Formula, System, Method, Mean in-plane stress (tensile positive) [GPa]
monoclinic (P21/c) HfO2 with Sc on 6.25% of the cation sites and compensating vacancies on 1.56% of the O sites, "clamped to the polar phase's (001) plane at 0% biaxial strain, in its own lowest orientation, one quasi-random Hf30Sc2O63 cell", r2SCAN+rVV10, -0.8